DFT results

[r2SCAN] Ca1 Pd6 Sn1 in P4/mmm: net magnetic moment μ = 0.00 μB per atom
[r2SCAN] B4 Hf1 Nb2 in Immm: net magnetic moment μ = 0.00 μB per atom
[r2SCAN] C2 Ta1 Y1 in Fd-3m: net magnetic moment μ = 0.00 μB per atom
[PBE] C1 F6 Rb2 in I-42m: net magnetic moment μ = 0.00 μB per atom
[r²SCAN+rVV10] Ce1 Li2 N2 in P-3m1: net magnetic moment μ = 0.00 μB per atom
[r2SCAN] DyVO4 in I41/amd (remark: 4f moments left out): net magnetic moment μ = 0.00 μB per atom
[r²SCAN+rVV10] Hf2N2Te in P-3m1: net magnetic moment μ = 0.00 μB per atom
[r²SCAN+rVV10] TlNdTe4 in P4/nbm (remark: 4f moments left out): net magnetic moment μ = 0.00 μB per atom
[PBE] Li2BaLaGe3 in Cmcm: net magnetic moment μ = 0.00 μB per atom
[r2SCAN] RbBiRh2O6 in R-3: net magnetic moment μ = 0.00 μB per atom
[r2SCAN] LiZnAlF6 in P-31c: net magnetic moment μ = 0.00 μB per atom
[r2SCAN] Cl1 Ga1 Te1 in Pnnm: net magnetic moment μ = 0.00 μB per atom
[r2SCAN] I1 K1 O3 in R3c: net magnetic moment μ = 0.00 μB per atom
[r2SCAN] Ag1 Al1 S2 in P3m1: net magnetic moment μ = 0.00 μB per atom
[HSE06+D3] In2 O10 Te2 Zn1 in Pbcn: net magnetic moment μ = 0.00 μB per atom
[r2SCAN] AcGaGe in Imma: net magnetic moment μ = 0.00 μB per atom